First-principles data

1. Cu9V4O18Cl2 [P-1, no. 2]: DFT-r2SCAN average electron effective mass 7.30 m0
2. silver yttrium molybdate [P-1, no. 2]: DFT-r2SCAN average electron effective mass 1.90 m0
3. ordered Cs0.5Na0.5ReO4 [P-3m1, no. 164]: DFT-r2SCAN average electron effective mass 10.00 m0
4. Eu3SbO7 [Cmcm, no. 63]: DFT-r2SCAN average electron effective mass 15.00 m0
5. FrCuUSe3 [Cmcm, no. 63]: r2SCAN+rVV10 average electron effective mass 3.00 m0
6. Cs2KMn2Cl7 [I4/mmm, no. 139]: r2SCAN+U+rVV10 average electron effective mass 2.60 m0
7. ordered BaHf0.125Ti0.875O3 [I4mm, no. 107]: DFT-r2SCAN average electron effective mass 0.75 m0
8. Co2Ti3Sb(PO4)6 [P1, no. 1]: r2SCAN+U average electron effective mass 37.00 m0
9. Cm4TiO4Se4 [C2/m]: DFT-r2SCAN average electron effective mass 0.73 m0
10. KBaBP2O8 [Cc, no. 9]: DFT-r2SCAN average electron effective mass 0.57 m0
11. K3ScSi2O7 [P63/mmc]: DFT-r2SCAN average electron effective mass 0.66 m0
12. Pb2InNpCl8 [P2/m]: r2SCAN+rVV10 average electron effective mass 3.60 m0
13. Ca2PbNpO6 [R3, no. 146]: DFT-r2SCAN average electron effective mass 44.00 m0
14. MoSeS3Cl [P-1, no. 2]: r2SCAN+rVV10 average electron effective mass 1.20 m0
15. Ba2LuInSe5 [Cmc2_1, no. 36]: r2SCAN+rVV10 average electron effective mass 0.27 m0
16. MnIn2Cl2F2 [C2/m, no. 12]: r2SCAN+U+rVV10 average electron effective mass 0.46 m0
17. NaLa6OsI12 [R-3]: r2SCAN+rVV10 average electron effective mass 33.00 m0
18. K3TaSe4 [Pnma, no. 62]: r2SCAN+rVV10 average electron effective mass 2.40 m0
19. gallium arsenate [I-4, no. 82]: DFT-r2SCAN average electron effective mass 0.51 m0
20. Ba2HI2F [P-4m2, no. 115]: r2SCAN+rVV10 average electron effective mass 0.54 m0
21. Li2Pb3NpSe6 [C2/m, no. 12]: r2SCAN+rVV10 average electron effective mass 5.70 m0
22. Mn2TeO6 [Pbcm, no. 57]: r2SCAN+U average electron effective mass 1.50 m0
23. FrNa2P [Pmmn, no. 59]: r2SCAN+rVV10 average electron effective mass 0.14 m0
24. NaBeVS3 [Cmcm, no. 63]: DFT-r2SCAN average electron effective mass 2.20 m0
25. SrFeTeO6 [P-31c, no. 163]: r2SCAN+U average electron effective mass 1.80 m0
26. BaGe2Br6 [C2/m]: r2SCAN+rVV10 average electron effective mass 0.28 m0
27. SrMnS2 [Cmcm, no. 63]: DFT-r2SCAN average electron effective mass 0.95 m0
28. cryolite-type sodium hexafluoromanganate(III): r2SCAN+U average electron effective mass 17.00 m0
29. CuGaOS [P2_1/c, no. 14]: DFT-r2SCAN average electron effective mass 0.19 m0
30. Cs2TlIrF6 [Fm-3m, no. 225]: DFT-r2SCAN average electron effective mass 1.20 m0
31. K2TlNpF8 [I-4m2]: DFT-r2SCAN average electron effective mass 21.00 m0
32. BaPb2F6 [C2/m, no. 12]: DFT-r2SCAN average electron effective mass 1.10 m0